DFT results

h-BN (space group P63/mmc), Y on B's site
functional: r2SCAN+rVV10 with HSE06 band edges + a polaron self-interaction correction
remark: may be too deep; less sure for a partly filled d or f shell; the host's gap may be too narrow
(+1/0) donor level above the valence band: 1.20 eV
(+1/0) donor level below the conduction band: 4.31 eV

SiH3CH3* → CH3* + SiH3* on Si-terminated IrSi(011) (b < a < c)
functional: RPBE//rev-vdW-DF2
remark: it probably has a faster way to split; further bonds break past the saddle; the reactant is unbound in this method, so this means little
intrinsic activation energy of the surface step, from the adsorbed reactant: 1.75 eV

Pd2CaP2 (space group I4/mmm, #139)
functional: r2SCAN + spin-orbit coupling
remark: not checked against measurements
ρ₀λ product along a (constant mean free path approximation): 16.3 ×10⁻¹⁶ Ω m²
ρλ along the c axis at constant λ: 9.68 ×10⁻¹⁶ Ω m²
(ρ₀λ)_avg, average over transport directions, constant mean free path: 13.3 ×10⁻¹⁶ Ω m²

reaction Al(SiH3)(g) + e⁻ → Al⁻(g) + SiH3(g)
functional: ωB97M-V//ωB97X-D3(BJ)
remark: not checked against measurements
0 K thermochemical threshold energy: 2.15 eV

amorphous indium gallium zinc oxide with an atomic ratio of In:Ga:Zn = 2:1:1, O atom (bonded to 1 In, 1 Ga and 1 Zn; 4.00 Å from the defect) at interstitial H (charge -1; as a hydroxyl; nearest metals Ga at 2.4 Å, In at 2.5 Å, In at 2.6 Å, Zn at 2.7 Å and In at 3.0 Å)
functional: LAK on r2SCAN geometries
remark: such values missed their lab check; a learned potential made the glass; it may ionize in a larger cell; metals trap two of the electrons, and in HSE06 such forms are almost never as stable as charge +1; the sign means little, as η is near 1
¹⁷O quadrupolar coupling constant C_Q: -4.48 MHz

B1 MgO, (111) film clamped to the lattice of VN, space group R-3m, pseudocubic axes a ≤ b ≤ c, single domain at 0 K and fixed strain
functional: LDA
remark: not checked against measurements; r2SCAN+rVV10 misses the rise in permittivity seen in real (Be,Mg)O films
out-of-plane dielectric constant between fields of ±1 MV/cm: 8.39
induced polarization along the film normal at E = 1 MV/cm: 0.65 μC cm⁻²
stored energy density U (E = 1 MV/cm, out of plane): 0.33 J/cm³

W/W(1 ML)/Ru(0001) with the overlayer pseudomorphic, single adatom
functional: r2SCAN+rVV10
remark: the added element's arrangement is assumed
shortest distance to an W atom at the most stable adsorption site: 2.47 Å
vertical adatom height in the most favourable adsorption site, referenced to the clean surface's outermost atom: 1.88 Å
Bader charge at the most stable site: -0.07 e
absolute Hirshfeld spin moment of the adatom at its most stable site: 0.00 μ_B

amorphous InGaZnO4 with 6.9×10¹⁴ OH/cm², tricarbonyl(trimethylenemethane)ruthenium adsorbed, cell footprint 1.16 nm²
functional: r2SCAN+rVV10
remark: one patch of a glass that a learned potential made; the slab has a lower form
minimum O(molecule)–H(surface) distance: 2.30 Å
sum of the Bader net atomic charges over the adsorbed molecule: -0.01 e

monoclinic ZrO2 (space group P21/c, #14), substitutional osmium impurity at the zirconium site, net spin moment: 2 μB for charge +2, 3 μB for charge +1
functional: HISS
remark: a lower electronic state was found; the host also self-traps holes; such values missed their lab check
E_em for hole capture at q = +1 (vertical, if radiative): 0.26 eV
vertical photoionization energy for hole emission from charge state +2: 3.56 eV

SiCl3CH2CHCH2* on Co/Si-terminated CoSi2(110)
functional: r2SCAN+rVV10//rev-vdW-DF2
remark: the same calculation in rev-vdW-DF2 missed its lab check
E_ads (negative if bound): -1.62 eV
ΔE_form (ref. CH4(g), SiH4(g), HCl(g), H2(g)): -0.96 eV

RP Ca3Zr2O7, (001) film at 0% biaxial strain, space group Cmc21, the ideal Ruddlesden-Popper cell's axes a ≤ b
functional: LDA
remark: not checked against measurements
unit-cell dimension a: 3.986 Å
unit-cell edge length b: 3.986 Å
c lattice parameter: 19.489 Å
V per formula unit: 154.85 Å³
average M–X–M angle between connected octahedra: 145.2 °

Si(100)-(2×1), with one NH2 and one H on each dimer, and every NH2 on the same side of the row, band of the scissor of NH2 bonded to Si (4 modes per cell) at the reacting site before the step N-H* + MoO2Cl2 → N-MoO2Cl* + HCl, 1.2 nm² cell
functional: r2SCAN+rVV10
intensity-weighted ⟨ν̃_harm⟩: 1568 cm⁻¹
ν̃_harm with H replaced by ²H: 1162 cm⁻¹

glassy Si2N2O, reaction Si-O + H2O → Si-OH + H-O of one molecule with one Si-O bond, product of attack on Si bonded to 1 O and 3 N at one representative 1.64 Å bond, displacing O bonded to 2 Si at 114° to that bond
functional: r2SCAN+rVV10
remark: a learned potential made the glass; other bonds change too; the attacked bond doesn't fully break
net Bader charge of the silicon atom under attack: 3.14 e
q_Bader(leaving O): -1.57 e
net Bader charge on the reacting molecule's O: -1.45 e
atoms-in-molecules (AIM) net charge of the transferred hydrogen: 0.69 e

cation–anion co-doped tetragonal Hf0.5Zr0.5O2 (P42/nmc) with La on 3.12% of cation sites and F on 1.56% of anion sites, zero stress, one Zr16Hf15LaO63F special quasirandom structure (SQS)
functional: r2SCAN+rVV10
effective number of nearest neighbors of O: 3.3
mean bond length of oxygen atoms: 2.149 Å
effective number of nearest neighbors of F: 2.8
mean bond length of fluorine atoms: 2.204 Å

amorphous Ga2O3, O atom (bonded to 3 Ga at 1.80 to 2.02 Å), defect-free, quenched sample 3
functional: r2SCAN
remark: such values missed their lab check; a learned potential made the glass
¹⁷O quadrupolar coupling constant C_Q: 5.12 MHz
asymmetry parameter η of the electric field gradient tensor: 0.51

gas-phase dissociation ZnCl(NMe2) → Zn(NMe2) + Cl
functional: CCSD(T)//ωB97X-D3(BJ)
remark: not checked against measurements
0 K bond dissociation energy: 4.67 eV

MoSi2 (space group I4/mmm), randomly placed B atoms on Si sites, 3.2 per 100 lattice sites, or 5% of the Si sites
functional: r2SCAN on PBEsol geometries
approx. Mo share of PDOS(E_F): 95 %
approx. Si share of PDOS(E_F): 5 %
approx. B share of PDOS(E_F): 0.0 %

ordered In0.125Al0.875N (space group Cm, #8), substitutional bismuth impurity at the aluminum site, ordered alloy, Wyckoff position 2a, coordinated by 4 N at an average distance of 1.91 Å
functional: r2SCAN with HSE06 band edges
maximum stable charge state: 2 e

ordered Hf0.5Zr0.5O2 (space group P-1, #2), substitutional phosphorus impurity at the oxygen site, chemically ordered alloy, 2i lattice site, neighbour shell of 1 Hf, 2 Zr and 1 O with mean radius 2.20 Å
functional: DD-RSH-CAM
remark: this method missed its lab check
(+3/+1) transition level above the valence band: 3.73 eV
(+3/+1) transition level below the conduction band: 2.78 eV
(+1/−1) transition level above the valence band: 4.22 eV
(+1/−1) transition level below the conduction band: 2.30 eV

rs-MgO (16-f.u. supercell, 2 Mg replaced with Be), one special quasirandom structure, (001) film biaxially strained by -2%, space group P1, pseudocubic a ≤ b
functional: r2SCAN+rVV10
remark: this method missed its lab check; r2SCAN+rVV10 missed a lab check of how strain shifts anatase's soft mode
frequency of the soft mode polarized along a: 425 cm⁻¹
soft-mode frequency (E ∥ b): 408 cm⁻¹
c-axis soft-mode frequency: 410 cm⁻¹
relative weight of the soft mode in the phonon part of the permittivity (E ∥ a): 0.10
relative contribution of the soft mode to the lattice dielectric constant along b: 0.17
fraction of the c-axis ionic permittivity due to the soft mode: 0.10

reactant complex of the gas-phase oxidative addition MoCp2 + SiH4 → MoH(SiH3)Cp2, spin triplet
functional: r2SCAN-D4//ωB97X-D3(BJ)
remark: not checked against measurements
H(298 K) − ΣH(free reactants, 298 K): -8.8 kJ/mol

the reaction CHNH* → HCN* + H* on Ir(111)
functional: harmonic transition-state theory on rev-vdW-DF2
remark: this method missed its lab check on barriers
decadic logarithm of the forward rate coefficient in s⁻¹ at 200 °C: 0.8
decadic logarithm of the forward rate coefficient in s⁻¹ at 300 °C: 2.9
decadic logarithm of the forward rate coefficient in s⁻¹ at 400 °C: 4.5
log10(k_rev/s⁻¹) at 300 °C, per site at unit coverages: 5.6

amorphous indium gallium zinc oxide with an atomic ratio of In:Ga:Zn = 1:3:6, Zn atom (bonded to 4 O; 3.86 Å from the defect) at an O vacancy (charge +2; the missing O was bonded to 4 Zn; nearest metals Zn at 2.2 Å, Zn at 2.3 Å, Zn at 2.5 Å, Zn at 2.6 Å and Zn at 2.7 Å)
functional: HSE06 on r2SCAN geometries
remark: such values missed their lab check; a learned potential made the glass
QCC C_Q for Zn-67: 26.7 MHz

F-substituted α-MoO3(010) (initially bare, 3.1 O replaced per nm², 2 F per replaced O), simulation cell with a 1.29 nm² cross-section parallel to the surface
functional: r2SCAN+rVV10
remark: a rebuilt layer, which a real surface needn't reach; the slab may be too thin
shift of the vacuum level from the unmodified surface, relative to the potential deep in the slab: -0.36 eV

EtNH2 adsorbed on hydroxylated monoclinic HfO2(-111), with 2.3 terminal OH and 2.3 bridging OH per nm², non-dissociative adsorption, θ = 0.76 nm⁻²
functional: ωB97M-V//r2SCAN+rVV10
remark: not checked against measurements
adsorption energy E_ads (negative = exothermic): -1.67 eV

near-interface O vacancy in Al2O3/GaN(0001), 1.7 Å into amorphous Al2O3 from interface 2 (N face, (000-1), of GaN), site bonded to 3 Al
functional: HSE06
remark: one site in one model; shallow levels aren't counted; the defect moves or rebonds away from this site; a lower structure may be missing
lowest-energy charge state with the Fermi level at the GaN valence band edge: 2 e
charge state with the lowest formation energy for E_F at the CBM of GaN: 0.00 e

one Ir atom filling a single Sc vacancy 2.6 Å beneath the Al/Sc-terminated (111) facet of Al3Sc
functional: rev-vdW-DF2
height of the iridium atom over the uppermost atoms of the pristine surface: -2.97 Å
off-site displacement of Ir: 0.49 Å
distance from the iridium atom to its nearest aluminum neighbor: 2.49 Å
q_Bader(Ir): -3.07 e
maximal displacement magnitude among host atoms: 0.22 Å

Al3Cu2 (space group P-3m1, #164), Al excess of 0.2 at.%
functional: PBEsol + transition-state theory with r2SCAN vibrations
remark: the same calculation in r2SCAN missed its lab check on diffusion in compounds; a lower path may exist
activation energy for net-transport (non-tracer) diffusion of whole formula units along the c axis at 300 °C: 1.38 eV
log10 D_c of whole formula units (D_c in cm²/s, net transport along c, not tracer) at 100 °C: -19.8
log10 D_c of whole formula units (D_c in cm²/s, net transport along c, not tracer) at 300 °C: -13.4
log10 D_c of whole formula units (D_c in cm²/s, net transport along c, not tracer) at 400 °C: -11.6

conversion of surface-bound Al(CH3)3F and MoF5 into surface-bound Al(CH3)2F and Mo(CH3)F5 on Mo(110)
functional: harmonic transition-state theory on RPBE//rev-vdW-DF2
remark: the barrier may be far too high, as the path may not begin at the reactant's lowest pose; only an estimate, as no saddle converged; a reactant or product has no intact minimum
log10 of the forward reaction rate per site in s⁻¹ at unit coverages and 200 °C: -13.0
log10 of the forward reaction rate per site in s⁻¹ at unit coverages and 300 °C: -8.7
log10 of the forward reaction rate per site in s⁻¹ at unit coverages and 400 °C: -5.7

clean MnO(100) surface, reaction Mn* + Zn(CH3)2(g) → [1 Zn in Mn's place]* + Mn(CH3)2(g) at a top Mn atom (originally bonded to 5 O), simulation cell with a 1.35 nm² cross-section parallel to the surface
functional: RPBE//r2SCAN+rVV10
remark: not checked against measurements
calculated reaction energy of the conversion reaction: 2.13 eV

gaseous PEt, name: ethylphosphorus
functional: ωB97M-V without VV10//ωB97X-D3(BJ)
total dipole moment: 1.46 D

Ti(0001) with 3.4 Cl per nm² on its terrace, etch step *TiCl + *Cl → TiCl2(g) (the Ti is an adatom, and takes Cl from the terrace), 1.19 nm² cell
functional: transition-state theory on rev-vdW-DF2//r2SCAN+rVV10
remark: not checked against measurements; its electronic state is in doubt; r2SCAN+rVV10's magnetism here may be an artefact; the products lie above the transition state
lg(k/s⁻¹) for passage over the barrier at 25 °C: 9.2
lg(k/s⁻¹) for passage over the barrier at 250 °C: 10.6
lg(k/s⁻¹) for passage over the barrier at 600 °C: 11.4